[r2SCAN meta-GGA] MoSi5Sn6 (space group P3m1, No. 156): heat of formation = 0.40 eV per atom